{"formula": "α-cristobalite SiO₂(101) at 4.9 NH₂/nm²", "case": "etch step (*O)SiF3 + H2O(g) → *OH + SiF3(OH)(g) (H2O breaking the last Si-O back bond; once the site has reacted with 2 HF), lateral cell size: 1.63 nm²", "xc": "HSE06-D3(BJ)//r2SCAN+rVV10 with a CCSD(T) cluster correction", "remark": "not checked against measurements; a better way to the gas may need less; the surface is metastable, as it has a lower form", "energy required to desorb the volatile reaction product [eV]": 0.81}